Simulation summary

TeS [#1]
functional: r²SCAN and r²SCAN+rVV10
refractive index n for polarisation along θ = 85° from z, φ = 100° from x: 3.069
refractive index n for polarisation along θ = 78° from z, φ = 9° from x: 3.332
refractive index n for polarisation along θ = 13° from z, φ = −147° from x: 3.861

Sr₅CaSe₆ [#12], electrons as charge carriers
functional: HSE06 + SOC
(PF/τ)_max (300 K): 10 ×10¹⁰ W/(m K² s)
(PF/τ)_max (600 K): 27 ×10¹⁰ W/(m K² s)
(PF/τ)_max (900 K): 47 ×10¹⁰ W/(m K² s)

fluorite-type mercury(II) fluoride
functional: r2SCAN meta-GGA
gravimetric heat capacity at constant volume (298 K): 0.289 J/(g K)

LaCu₃S₃ [#148]
functional: r2SCAN meta-GGA
maximum phonon wavenumber: 328 cm⁻¹
DOS-weighted average phonon frequency ω_av: 167 cm⁻¹
Debye temperature θ_D from the average phonon frequency: 320 K
largest gap in the phonon spectrum: 48 cm⁻¹
ZPE: 31.1 meV atom⁻¹
gravimetric heat capacity at constant volume (298 K): 0.384 J/(g K)

Bi₂CuF₁₂ [#2]
functional: r²SCAN+rVV10
Bi-projected mean phonon frequency: 148 cm⁻¹
Cu-projected mean phonon frequency: 216 cm⁻¹
F-projected mean phonon frequency: 291 cm⁻¹

Ag₂CdGeO₄ [#82]
functional: HSE06 + SOC
intrinsic S at 600 K: -465 μV K⁻¹
intrinsic S at 900 K: -346 μV K⁻¹

FeTaO4 [Pbcn], at 600 K
functional: r²SCAN+U
heat-carrier mean free path (median): 12 nm
median phonon group velocity (heat-carrying modes): 2.9 km s⁻¹
median lifetime of heat-carrying phonons: 4.3 ps

CsHoSiS₄ [#19], T/K = 300
functional: r²SCAN+rVV10
median speed of the phonons responsible for heat conduction along the hardest heat-flow direction: 1.1 km s⁻¹
median heat-carrier lifetime in the least thermally conductive direction: 14 ps

SrNb₆O₁₆ [#38], free holes
functional: r²SCAN + SOC
(PF/τ)_max (300 K): 7.9 ×10¹⁰ W/(m K² s)
(PF/τ)_max (600 K): 16 ×10¹⁰ W/(m K² s)
(PF/τ)_max (900 K): 28 ×10¹⁰ W/(m K² s)

ScGa₇N₈ [#8], T/K = 300
functional: r2SCAN meta-GGA
phononic part of the thermal conductivity: 90 W/(m·K)
κ_lat without phonon-isotope scattering: 98 W/(m·K)
polycrystalline lattice thermal conductivity (100 nm grain size): 29 W/(m·K)
lattice thermal diffusivity α_L: 36 mm²/s
volumetric heat capacity at constant volume: 2.51 MJ/(m³ K)
heat-capacity-weighted anharmonic phonon linewidth as a percentage of frequency: 0.29

Gd₃RuO₇ [#36]
functional: r2SCAN meta-GGA
gravimetric heat capacity (T = 300 K): 0.323 J/(g K)

cubic potassium manganese trifluoride
functional: r²SCAN+U
distance to the convex hull: 0.0 meV atom⁻¹
density ρ: 3.39 g/cm³
experimental value: density 3.38 g/cm³ (perovskite, X-ray density)

ScGeSe₃ [#36], free holes
functional: HSE06 + SOC
Seebeck coefficient at room temperature and a carrier concentration of 1e+18 cm⁻³: 3 μV K⁻¹
Seebeck coefficient at room temperature and a carrier concentration of 1e+19 cm⁻³: 3 μV K⁻¹
Seebeck coefficient at room temperature and a carrier concentration of 1e+20 cm⁻³: 3 μV K⁻¹
Seebeck coefficient at room temperature and a carrier concentration of 1e+21 cm⁻³: 1 μV K⁻¹

ZrCu₄Ag [#216]
functional: r2SCAN meta-GGA
TCR at room temperature: 0.36 % per K
volume resistivity at 77 K: 4.8 μΩ cm
8 nm wire resistivity at room temperature along the best of three axes: 43 μΩ cm
current-weighted electron mean free path at room temperature: 4.2 nm
Drude scattering time τ at room temperature: 9.2 fs
κ_el at room temperature from the Wiedemann–Franz relation: 24 W/(m·K)

half-Heusler NbIrGe
functional: r2SCAN meta-GGA
elastic stiffness constant C11: 290 GPa
elastic stiffness constant C12: 164 GPa
elastic stiffness constant C44: 102 GPa

BiPtAlO₆ [#163]
functional: r2SCAN meta-GGA
Bi-projected mean phonon frequency: 141 cm⁻¹
Pt-projected mean phonon frequency: 205 cm⁻¹
Al-projected mean phonon frequency: 399 cm⁻¹
O-projected mean phonon frequency: 467 cm⁻¹